| formula | symmetry | system | method | remark | result |
|---|---|---|---|---|---|
| gaseous RuI2(CO)4 | - | name: tetracarbonyldiiodoruthenium | G0W0@ωB97X-D3(BJ)//ωB97X-D3(BJ) | not checked against measurements | binding energy of occupied level 1 (counted from the highest, with levels of like energy grouped) 8.6 eV; binding energy of occupied level 2 (counted from the highest, with levels of like energy grouped) 8.9 eV; binding energy of occupied level 3 (counted from the highest, with levels of like energy grouped) 8.9 eV; binding energy of occupied level 4 (counted from the highest, with levels of like energy grouped) 9.1 eV; binding energy of occupied level 5 (counted from the highest, with levels of like energy grouped) 10.5 eV; binding energy of occupied level 6 (counted from the highest, with levels of like energy grouped) 10.7 eV |
| TaN | Fm-3m | free-standing 0.65 nm diameter [111] nanowire, 24 atoms per repeat, as Ta12N12 | PBEsol on rescaled r²SCAN geometries | not checked against measurements; partly reconstructed from the ideal cut | excess energy over the bulk crystal (0 K) 0.982 eV/atom; excess energy per nominal surface area (0 K) 2.44 J/m² |
| β-Ga2O3 | - | missing O atom paired with Li at the Ga position, charge -1, spin 1/2, on the O site with 3 Ga at a mean 1.91 Å and the Ga site with 6 O at a mean 2.00 Å, about C1 symmetry, nucleus: O with 3 Ga at 1.85 to 1.91 Å, 3.45 Å from the atom with the most spin | r²SCAN on HSE06 geometries | this charge is never the stable one | quadrupole coupling eQVzz/h of ¹⁷O 6.76 MHz; net spin on the atom (in its Voronoi cell) 0.019 electrons |
| isolated slab with 6 metal-atom layers built from bulk antipolar Pbca Hf0.5Zr0.5O2 in the (100) orientation | - | indices based on a 10.0 × 5.2 × 5.1 Å unit cell, layered Hf/Zr ordering, 1 adsorbed NH3 per face, 27 Å² surface cell | one-shot HSE06 on r²SCAN+rVV10 orbitals and geometries | not checked against measurements; the bare film is only metastable | energy change from the bare film (per NH3 taken up, negative if favorable) -1.350 eV |
| amorphous-phase In2O3 | - | reaction In-O + CH3OH → In-OCH3 + H-O of one molecule with one In-O bond, at one 2.23 Å bond picked for a low transition state, with the attacked In bonded to 5 O, and the leaving O to 4 In at angles of 95°, 109° and 111° to the bond, in the product | r²SCAN+rVV10 | a learned potential made the glass; other bonds change too; the molecule falls apart with no barrier | Bader charge of the attacked In 1.91 e; Bader charge of the leaving O -1.32 e; Bader charge of the molecule's O -1.22 e; Bader charge of the transferred H 0.65 e |
| bare Si0.5Ge0.5(100), with buckled dimers (p(2×2)) | - | Cl atom (bonded to Si; Cl-Si 2.11 Å; one of 4 alike) of intact adsorbed Si2Cl6, coverage 0.82 per nm² | PBEsol ΔSCF on r²SCAN+rVV10 geometries | its lab check passed, but had no case like this; one random arrangement of the alloy; at best metastable, as a reacted form is lower | core-level Cl 2p3/2 binding energy (from the vacuum level of the adsorbate-free surface, calibrated to one measured line) 203.94 eV |
| substitutional Hf impurity at a lattice site 3.0 Å beneath the (100) surface of Mo | - | - | rev-vdW-DF2 | - | height of Hf above the clean surface's top atoms -3.00 Å; displacement of Hf from the lattice site 0.03 Å; distance from Hf to the nearest Mo 2.77 Å; Bader charge of Hf 1.06 e; largest displacement of a host atom 0.07 Å |
| 4H-SiC | - | H interstitial defect paired with O at the C position, quasi-cubic (k) C site, total magnetic moment 1 μB for q = 0 and 0 μB for q = -1, metastable configuration for q = 0 | HISS | one vibration describes it poorly; such barriers missed their lab check, and real ones can be far lower | classical capture barrier from the configuration-coordinate curves (electron capture at charge 0) 0.87 eV |
| zinc-blende ZnSe | - | Pb at the Zn position, charge +2, atom: Pb with 4 Se at 2.66 Å, part of the defect | DFT (r2SCAN) | - | Bader charge of Pb (ground state) 0.98 e |
| pristine AlN(10-10) | - | C atom (in C2H6N; bonded to 3 H and N; C-N 1.42 Å) of reacted W(NtBu)2(NMe2)2 (split into C10H24N3W (on Al and N) and C2H6N (on Al)), surface concentration Γ = 0.59 nm⁻² | r²SCAN ΔSCF on r²SCAN+rVV10 geometries | not checked against measurements; other products may be lower | core-level C 1s binding-energy shift (relative to C bonded to 3 H and N in gaseous W(NtBu)2(NMe2)2) -0.33 eV; initial-state part of the C 1s shift (relative to C bonded to 3 H and N in gaseous W(NtBu)2(NMe2)2) 0.98 eV; final-state (screening) part of the C 1s shift (relative to C bonded to 3 H and N in gaseous W(NtBu)2(NMe2)2) -1.31 eV |
| α-Al2O3 | R-3c | Ca on Al's site next to N on O's site, charge +1, spin 1/2, about C1 symmetry, nucleus: Al with 6 O at 1.80 to 2.03 Å, 3.47 Å from the atom with the most spin | PBEsol on HSE06 geometries | this charge is never the stable one; the isotropic part lacks core polarization | isotropic ²⁷Al hyperfine coupling a -3.59 MHz; axial ²⁷Al hyperfine coupling b (A∥ = a + 2b) 1.34 MHz |
| clean Ru(0001) | - | band of the C-H stretch of CH bonded to two C and Ru (the higher in wavenumber of 2 such; 5 modes per cell) at the reacting site after the step RuCp2 → Ru(C5H5)* + C5H5*, supercell cross-section 1.0 nm² | r²SCAN+rVV10 | the product may have lower forms | mean length of the stretching bonds 1.080 Å; Cartesian force constant between the bond's two atoms (along the bond) 34.0 eV/Å² |
| hexagonal La2O3 | - | Au at the La position | r²SCAN with HSE06 band edges | spin-orbit coupling matters here, and is left out; less sure for a partly filled d or f shell; r2SCAN misplaces the host's 4f levels; the host's gap may be too narrow | transition level above valence band (0/-2) 2.27 eV; transition level below conduction band (0/-2) 3.01 eV; transition level above valence band (-2/-4) 3.80 eV; transition level below conduction band (-2/-4) 1.49 eV |
| ordered Mg0.25Zn0.75Se | P-43m, cubic | Ir at the Mg position, ordered alloy | DD-RSH-CAM | - | distance from the Ir atom to its nearest neighbour, Se (charge +3) 2.32 Å; displacement of the Ir atom from the lattice site (charge +3) 0.04 Å; distance from the Ir atom to its nearest neighbour, Se (charge +2) 2.37 Å; displacement of the Ir atom from the lattice site (charge +2) 0.12 Å; distance from the Ir atom to its nearest neighbour, Se (charge +1) 2.42 Å; displacement of the Ir atom from the lattice site (charge +1) 0.01 Å |
| reaction Ir(acac)(CO)2* → Ir(acac)(CO)* + CO* on Ir(211) precovered with 7.7 CO per nm² | - | 1.82 nm² cell, acac: acetylacetonate | optB88-vdW//rev-vdW-DF2 | the same calculation in rev-vdW-DF2 missed its lab check on clean surfaces' barriers; an adsorbed state may be short-lived; it may split as it lands | activation barrier from the adsorbed reactant 0.04 eV |
| HfF4(100) | - | reaction Hf(dmae)* + 3 F* → Hf vacancy + HfF3(dmae)(g) (dmae = 2-dimethylaminoethoxide) at a top Hf atom (originally bonded to 6 F), 1.52 nm² cell | r²SCAN+rVV10 | not checked against measurements | desorption energy of the etch product 4.49 eV |